Computed values

r2SCAN+D3(BJ) gives ordered Ti<sub>0.8</sub>Zr<sub>0.2</sub>Se<sub>2</sub> (P-3m1) a lattice constant a of 3.592 Å, a lattice constant c of 30.19 Å, a density of 5.277 g/cm³, a mean distance to the nearest neighbour of 2.578 Å, a shortest distance from Ti to its first shell of neighbours of 2.559 Å and a longest distance from Ti to its first shell of neighbours of 2.559 Å. r²SCAN gives Tl<sub>2</sub>TiFCl<sub>4</sub> (P4/mmm) a largest spin moment on one atom of 0.869 μB. MACE-MPA-0 (machine-learned potential) gives FeCo3Si2 (C2/m) (at 5 GPa) a volume of 10.6 Å³/atom. DD-RSH-CAM+SOC predicts that C<sub>2</sub>H<sub>18</sub>CdN<sub>2</sub>O<sub>12</sub>S<sub>2</sub> (P-1) (at a pressure of 1 GPa) has a theoretical band gap of 9.96 eV. r²SCAN gives MnRh<sub>5</sub>Ag<sub>2</sub> (I4/mmm) (in the MnRh<sub>5</sub>Cu<sub>2</sub> lattice) a magnetic moment of 0.33 μB/atom. PBEsol predicts that Au<sub>5</sub>YS<sub>4</sub> (P-1) has a density of 9.379 g/cm³, a mean distance to the nearest neighbour of 2.354 Å, a lattice constant a of 4.276 Å, a lattice constant b of 6.867 Å, a lattice constant c of 7.471 Å and a mean distance from the Y site to its 6 nearest neighbours of 2.769 Å. HSE06 gives Bi<sub>3</sub>ScS<sub>3</sub>Te<sub>3</sub> (Pm) a theoretical smallest direct gap of 1.575 eV. HSE06 gives Sc<sub>5</sub>PTe<sub>4</sub> (Immm) a theoretical band gap of 0.00 eV. SG4 predicts that Cs<sub>2</sub>AuP (Cmcm) has a volume of 33.3 Å³/atom. rSCAN predicts that Rb<sub>3</sub>TaTe<sub>4</sub> (I-43m) (remark: doubtful: it includes the strain energy of another functional's geometry) has a formation energy of -0.95 eV/atom. SevenNet-0 (machine-learned potential) predicts that BaZnCu<sub>2</sub>P<sub>2</sub> (P-3m1) has a formation energy of -0.45 eV/atom. PBEsol predicts that Mn<sub>2</sub>Pd<sub>3</sub>Au<sub>3</sub> (Pmmm) has a bulk modulus of 175 GPa.